First-principles data

crystal	space group	functional	enthalpy of formation [eV per atom]
Al$_{3}$Pd$_{2}$Sm	P6/mmm, no. 191	DFT (r2SCAN)	-0.90